## hexagonal Zr6InSi in P-6m2
HSE06 results
calculated energy band gap: 0.00 eV

## tetragonal WMo4Si3 in I4/mcm, +1.5% shear deformation between [100] and [001]
r2SCAN results
calculated energy band gap: 0.00 eV

## orthorhombic Tl2Ni3Se4 in Fmmm, +2.4% shear deformation between [010] and [100]
HSE06 results
calculated energy band gap: 0.94 eV

## tetragonal C3H9In in P42/n, under an applied pressure of 4.5 GPa
DD-r2SCANH+SOC results
calculated energy band gap: 6.02 eV

## cubic bismuth trifluoride
GW (G0W0@PBE) results
calculated energy band gap: 5.68 eV

## TiRh2Al5 in Cm, +0.8% uniaxial strain along [001]
PBEsol results
calculated energy band gap: 0.00 eV

## trigonal RaMgAsH in P3m1
HSE06 results
calculated energy band gap: 2.57 eV

## tetragonal Y2BiO2 in I4/mmm
HLE17 results
calculated energy band gap: 0.00 eV
lab value: band gap = 0 eV (a metal, no gap)

## tetragonal ordered Cr4In0.5Ga0.5 in P4/m, +4.5% shear deformation between [110] and [001]
PBEsol results
calculated energy band gap: 0.00 eV

## HoPo in I4/mmm, +3% biaxial strain in the (001) plane
HSE03 results
calculated energy band gap: 0.00 eV

## tetragonal Ti4PtGa in I422
LDA results
calculated energy band gap: 0.00 eV

## monoclinic SnGe2SSe5 in Cm, +1.6% (001) biaxial strain
HSE06+D3 results
calculated energy band gap: 1.00 eV